Calculated properties

We ran r2SCAN meta-GGA on an In atom (neighbours O at 2.05, 2.07, 2.13, 2.29 and 2.45 Å; nearest metal Zn at 3.17 Å; 2.66 Å from the defect) at an O vacancy holding two H (charge +1; as two H on metals; the missing O was bonded to 1 Ga and 3 Zn; nearest metals Zn at 1.8 Å, Zn at 1.9 Å, Zn at 2.6 Å, Ga at 3.1 Å and In at 3.4 Å) in am-InGaZnO<sub>4</sub> (remark: a learned potential made the glass; the structure isn't a minimum in HSE06; this form is never the stable one in HSE06) and found that its net s spin on the atom (in its PAW sphere) is -0.003 electrons, its net p spin on the atom (in its PAW sphere) is -0.003 electrons and its net d spin on the atom (in its PAW sphere) is -0.001 electrons.